## HoAu3 (Pmmn)
r²SCAN results
unscreened plasma frequency: 4.84 eV
RMS Fermi velocity: 7.36 ×10⁵ m/s
resistivity–mean free path product (ρλ): 16.7 ×10⁻¹⁶ Ω m²
lowest plasma frequency ωp: 4.41 eV
Drude plasma energy (maximum over directions): 5.15 eV
resistivity–mean free path product along the best axis: 14.4 ×10⁻¹⁶ Ω m²

## BaMg2FeH8 (P-3m1)
r²SCAN results
mean atoms-in-molecules (AIM) basin volume for Ba: 26.0 Å3
mean atoms-in-molecules (AIM) basin volume for Mg: 5.5 Å3
mean atoms-in-molecules (AIM) basin volume for Fe: 11.5 Å3
mean atoms-in-molecules (AIM) basin volume for H: 9.3 Å3